Within PBEsol+D3, HgZn5Te6 (space group C222) (remark: doubtful: it includes the strain energy of another functional's geometry) is found to have an energy of formation of -0.2 eV per atom. Within LAK, Au2AgGa2 (space group P-3m1) (remark: doubtful: it includes the strain energy of another functional's geometry) is found to have an energy of formation of -0.1 eV per atom. YAgHfS4 (space group Imma, orthorhombic) was studied in DFT (r2SCAN), where its energy of formation equals -1.7 eV per atom. Within vdW-DF3-opt1, PdAg2I6 (space group P-31m) is found to have an energy of formation of -0.4 eV per atom. Within DFT (LDA), V4GaGe (space group P4/mmm, tetragonal) is found to have an energy of formation of -0.3 eV per atom. Sc2Au4ZnGa (space group P4/mmm, tetragonal) was studied in DFT (PBEsol), where its energy of formation equals -0.6 eV per atom. MoPtNi2 (space group I4/mmm, tetragonal) was studied in rev-vdW-DF2, where its energy of formation equals -0.1 eV per atom. As measured, BaSiF6 (R-3m) has a formation enthalpy of -2894 kJ/mol (298 K). BaSiF6 (space group Fm-3m) was studied in optB88-vdW, where its energy of formation equals -3.6 eV per atom. Within mBEEF, Ca2GaSbO6 (space group I4/m, tetragonal) is found to have an energy of formation of -2.5 eV per atom. Mg2PtZn3 (space group R-3m, rhombohedral) was studied in SCAN+rVV10, where its energy of formation equals -0.6 eV per atom. Within SevenNet-0 (machine-learned potential), Ag2SnGeCl6 (space group R3, rhombohedral) is found to have an energy of formation of -0.8 eV per atom. Within TM, CaGaPO (space group P3m1, trigonal) is found to have an energy of formation of -1.7 eV per atom. BaSrI2Br2 (space group Pmn21, orthorhombic) was studied in DFT (PBEsol), where its energy of formation equals -2.2 eV per atom. Within hybrid DFT (HSE06), PbGa2S2Se2 (space group Cccm, orthorhombic) is found to have an energy of formation of -0.7 eV per atom. YCu3B2 (space group P6/mmm) was studied in r2SCAN+SOC, where its energy of formation equals 0.0 eV per atom. CuAlO2 (space group I-42d, tetragonal) was studied in MACE-MPA-0 (machine-learned potential), where its energy of formation equals -2.0 eV per atom. Within DFT (LDA), Sr2AsCl (space group R-3m, rhombohedral) is found to have an energy of formation of -1.8 eV per atom. Within DFT (PBEsol), HfZrPd2Cu2Al2 (space group P-4m2, tetragonal) is found to have an energy of formation of -0.6 eV per atom. Ga5P3As2 (space group I-4m2) was studied in PET-OMAD-S (machine-learned potential), where its energy of formation equals -0.4 eV per atom. Within r2SCAN-L, RuAl2 (space group P4/mmm, tetragonal) is found to have an energy of formation of -0.5 eV per atom. Pb2HfSnO6 (space group R3) was studied in LAK (remark: doubtful: it includes the strain energy of another functional's geometry), where its energy of formation equals -2.3 eV per atom. MgSiN2 (space group R-3m, rhombohedral) was studied in PET-MAD-S 1.6 (machine-learned potential), where its energy of formation equals -0.4 eV per atom. NaGaO2 (space group I-42d) was studied in r2SCAN+D3(BJ) (remark: doubtful: it includes the strain energy of another functional's geometry), where its energy of formation equals -2.0 eV per atom. Pd4Te3Se5 (space group P3m1, trigonal) was studied in DFT (r2SCAN), where its energy of formation equals -0.3 eV per atom.